According to ωB97X-D3(BJ), gaseous Ti(NMe2)3(OSiH3)⁻ (doublet, anion of: tris(dimethylamido)(siloxo)titanium) has a zero-point vibrational energy of 7.402 eV.